DFT results

The (100) surface plane of tetragonal Ba-Mg-Cu compound BaMgCu (P4/nmm) (4.3 Å film) was studied in DFT-r2SCAN, where its mean nearest-neighbor separation equals 2.819 Å, its geometric slab thickness excluding atomic radii equals 2.564 Å and its shortest interatomic contact equals 2.662 Å.
Within PBEsol+D3(BJ), the (010) surface plane of monoclinic BiPSr2Zn (P2_1/m) (8.9 Å film) is found to have an ionization potential of 4.02 eV.